DFT results

r²SCAN+U+rVV10 gives triclinic Br4CoTl (space group #2) a normalized first moment of the occupied Br 4p projected density of states about EF of -2.38 eV.

r2SCAN gives tetragonal AgAs4Sn5 (space group #139) a normalized first moment of the occupied As 4s projected density of states about EF of -10.81 eV, an arsenic 4p occupation number per atom of 3.6 and a normalized first moment of the occupied As 4p projected density of states about EF of -3.25 eV.

r²SCAN+rVV10 predicts that orthorhombic Bi2Cs2LiTl (space group #72) has a normalized first moment of the occupied Bi 6s projected density of states about EF of -10.27 eV, a bismuth 6p occupation number per atom of 4.1 and a normalized first moment of the occupied Bi 6p projected density of states about EF of -1.40 eV.

r²SCAN+rVV10 gives Tl2Mn2InSe6 (space group C2/m) a normalized first moment of the occupied In 5s projected density of states about EF of -6.40 eV, an indium 5p occupation number per atom of 1.6, a selenium 4p occupation number per atom of 4.6 and a normalized first moment of the occupied Se 4p projected density of states about EF of -2.92 eV.

r2SCAN predicts that monoclinic GeP2Se3Y6 (space group #12) has a normalized first moment of the occupied P 3p projected density of states about EF of -3.33 eV, a selenium 4p occupation number per atom of 4.7 and a normalized first moment of the occupied Se 4p projected density of states about EF of -4.65 eV.

r²SCAN+rVV10 gives monoclinic Hf2TaTe6 (space group #12) a normalized first moment of the occupied Te 5p projected density of states about EF of -3.05 eV.

r²SCAN+rVV10 predicts that Ba2InGeSe5 (space group Cmc21) has a normalized first moment of the occupied Ge 4s projected density of states about EF of -7.48 eV, a germanium 4p occupation number per atom of 2.0, a selenium 4p occupation number per atom of 4.8 and a normalized first moment of the occupied Se 4p projected density of states about EF of -2.12 eV.

r2SCAN predicts that monoclinic C2PTe3Y6 (space group #12) has a normalized first moment of the occupied Te 5s projected density of states about EF of -11.97 eV, a tellurium 5p occupation number per atom of 4.6 and a normalized first moment of the occupied Te 5p projected density of states about EF of -3.56 eV.

r2SCAN predicts that cubic BiH3Pu3 (space group #223) has a normalized first moment of the occupied Bi 6p projected density of states about EF of -2.50 eV, a hydrogen 1s occupation number per atom of 0.9 and a normalized first moment of the occupied H 1s projected density of states about EF of -5.28 eV.

r2SCAN predicts that monoclinic C3La2Mn2 (space group #12) has a normalized first moment of the occupied C 2p projected density of states about EF of -3.41 eV.

r2SCAN gives monoclinic Ba2Ga2Ge2P (space group #12) a normalized first moment of the occupied Ge 4s projected density of states about EF of -8.43 eV, a germanium 4p occupation number per atom of 3.1, a normalized first moment of the occupied Ge 4p projected density of states about EF of -2.92 eV, a phosphorus 3p occupation number per atom of 4.4 and a normalized first moment of the occupied P 3p projected density of states about EF of -2.50 eV.

r²SCAN+rVV10 predicts that La5Bi4S (space group Immm) has a normalized first moment of the occupied Bi 6p projected density of states about EF of -2.15 eV, a sulfur 3p occupation number per atom of 4.7 and a normalized first moment of the occupied S 3p projected density of states about EF of -4.23 eV.

r2SCAN predicts that monoclinic Ge3SSe2 (space group #12) has a normalized first moment of the occupied S 3p projected density of states about EF of -4.24 eV.

r2SCAN predicts that orthorhombic CMo2SiY (space group #63) has a normalized first moment of the occupied C 2p projected density of states about EF of -3.39 eV.

r²SCAN+rVV10 predicts that monoclinic AsGeTe2Y4 (space group #10) has a normalized first moment of the occupied As 4s projected density of states about EF of -11.27 eV, an arsenic 4p occupation number per atom of 4.0, a normalized first moment of the occupied As 4p projected density of states about EF of -3.18 eV, a tellurium 5s occupation number per atom of 1.6, a normalized first moment of the occupied Te 5s projected density of states about EF of -12.38 eV and a tellurium 5p occupation number per atom of 4.6.

r2SCAN gives CaBe2Ge2-type As2LaNi2 a normalized first moment of the occupied As 4s projected density of states about EF of -11.64 eV, an arsenic 4p occupation number per atom of 3.6 and a normalized first moment of the occupied As 4p projected density of states about EF of -4.05 eV.